At the r2SCAN+U level, MnVF6 in P-1, no. 2 shows a magnetic moment at the Mn site of 4.18 μ_B and a magnetic moment at the V site of 0.89 μ_B.

At the r2SCAN level, NiRh4CuIn2 in P4/mmm shows a magnetic moment at the Ni site of 1.18 μ_B and a magnetic moment at the Rh site of 0.40 μ_B.

At the r2SCAN+U level, NaTlUCl6 in P-31c, no. 163 shows a magnetic moment at the U site of 1.89 μ_B.

At the r2SCAN+U level, BaMgNiF6 in P-31c, no. 163 shows a magnetic moment at the Ni site of 1.75 μ_B.